{"formula": "In3Al3N2As4", "sg": "P3m1", "xc": "PBEsol", "formation energy [eV/atom]": -0.12}
{"formula": "monoclinic Bi2SSeTe", "sg": "#6", "xc": "HSE06+D3(BJ)", "remark": "doubtful: it includes the strain energy of another functional's geometry", "formation energy [eV/atom]": -0.37}
{"formula": "rhombohedral RuZrNbN2", "sg": "#160", "xc": "PET-OMat-S (machine-learned potential)", "formation energy [eV/atom]": -0.81}
{"formula": "MnNiGa2", "sg": "P4/mmm", "xc": "PBEsol", "formation energy [eV/atom]": -0.29}
{"formula": "Ti3Au3Zn3Al2Ga", "sg": "P-1", "case": "P-1 order with 44% unlike pairs", "xc": "r²SCAN", "formation energy [eV/atom]": -0.40}
{"formula": "RuGe", "sg": "Pnma", "xc": "r²SCAN", "formation energy [eV/atom]": -0.22}
{"formula": "Ga4NAs2Bi", "sg": "R3m", "xc": "AM05", "remark": "doubtful: it includes the strain energy of another functional's geometry", "formation energy [eV/atom]": -0.02}
{"formula": "Sc5AgSe8", "sg": "I-4", "xc": "vdW-DF2", "remark": "doubtful: it includes the strain energy of another functional's geometry", "formation energy [eV/atom]": -1.54}